First-principles data

OFR2 run on Ni-Sn compound NiSn2 in Fm-3m, No. 225 finished: electronic DOS in a window of about ±0.2 eV centered on the Fermi energy = 0.389 states/eV per atom, average vF = 8.332 10⁵ m/s
r²SCAN run on HfNb2N in P4/nmm finished: enthalpy of formation = -0.9 eV per atom
HSE06+BSE run on sodium azide in R-3m, No. 166 finished: binding energy E_bind of the lowest momentum-direct exciton = 4.024 eV
PET-OMAD-S+D3(BJ) (machine-learned potential) run on rocksalt baria, (110)-plane biaxial strain: +0.5% finished: E_strain = 0.432 meV atom⁻¹, mean in-plane stress σ∥ (positive = tensile) = 0.679 GPa
PET-OMat-S (machine-learned potential) run on rubidium aluminum hydride (Rb3AlH6) in Fm-3m, No. 225 finished: arithmetic mean of the Voigt and Reuss shear moduli = 11.18 GPa, E_Hill = 28.57 GPa, C11 = 45.46 GPa, C12 = 9.41 GPa, C44 = 8.04 GPa, Poisson's ratio (Hill) = 0.278
GGA-PBEsol run on Ba-Mg-Al-Ga compound Ba2Mg2Al5Ga in C222, No. 21 (remark: doubtful: it relaxed to a cell whose proportions differ from the given one's by over 8%) finished: computed energy gap = 0.0 eV
r²SCAN run on Ba-Pt-Ga compound BaPtGa3 in I4mm, No. 107 finished: cell volume per atom = 22 Å³ per atom
HSE12 run on dibarium stannate in Pbam, No. 55 (remark: without LO-TO splitting) finished: highest Γ-point phonon frequency = 605 1/cm
HSE run on ZnSiPAs in I212121, No. 24 finished: computed energy gap = 1.9 eV
HSE run on calcium palladium telluride (CaPdTe) in P-6m2, No. 187 finished: electronic DOS in a window of about ±0.2 eV centered on the Fermi energy = 0.139 states/eV per atom
r²SCAN run on Ca2CdZnSe2S2 in C2, No. 5 finished: ⟨dNN⟩ (Ca site, 4-fold coordination) = 2.752 angstrom
GFN1-xTB (tight binding) run on Sn3Ge4C in P3m1, No. 156 (remark: without LO-TO splitting) finished: highest Γ-point phonon frequency = 672 1/cm
MS2 run on Y-Pd-Ag compound YPd4Ag in F-43m, No. 216 finished: enthalpy of formation = -0.5 eV per atom
HSE run on Rh-Al compound Rh3Al5 in Cmm2, No. 35, at the lattice parameters of Ag3Al5 finished: computed energy gap = 0.0 eV
PET-MAD-S 1.6 (machine-learned potential) run on ZnLaPtAu in R3m finished: lowest ω_opt(Γ) (< 0 if imaginary) = 78.93 1/cm
r²SCAN run on BeCd3S2Se2 in R3m, -0.5% biaxial strain in the (10-10) plane finished: lowest ω_opt(Γ) (< 0 if imaginary) = 27.55 1/cm, average high-frequency dielectric constant = 5.811, direction-averaged n(0) = 2.410